DFT results

In18WN20 [Pmn21] was studied in DFT (r2SCAN), where its bulk modulus B equals 129 GPa. RhSn10Ge4AsO32 [Fmmm] was studied in DFT (r2SCAN), where its density equals 6.74 g cm⁻³, its energy above the convex hull of competing phases equals 50 meV per atom and its E_coh per atom equals 4.78 eV/atom.